compound; space group; method; remark; enthalpy of formation [eV atom⁻¹]
tetragonal Ag4HfSc3; P4/mmm; DFT (PBEsol); -; -0.2
rhombohedral ordered PbSi0.25Ge0.75; R3m; DFT (r2SCAN); -; 0.3
monoclinic Co2Cu4Ni5; Cm; DFT (PBEsol); -; 0.1
NbPt4S4Se6; P3m1; r2SCAN+D3(BJ); -; -0.6
monoclinic AsIn8P3Pb2; Pm; vdW-DF2; -; 0.0
tetragonal C2CoIrNi4Zn2; I4/mmm; DFT (r2SCAN); -; 0.0
orthorhombic NiPtZr2; Amm2; DFT (PBEsol); -; -0.8
orthorhombic AlGaSe3; Cmc21; PBEsol+D3(BJ); doubtful: it includes the strain energy of another functional's geometry; -0.7
monoclinic PbS4Sn2Zn; P2/m; SCAN+rVV10; doubtful: it includes the strain energy of another functional's geometry; -0.4
rhombohedral CoNi5Pt; R3m; DFT (r2SCAN); -; 0.0
tetragonal AuRuTi4; P4/mmm; SCAN; doubtful: it includes the strain energy of another functional's geometry; -0.6
monoclinic In4Y; P21/m; DFT (r2SCAN); doubtful: it includes the strain energy of another functional's geometry; -0.4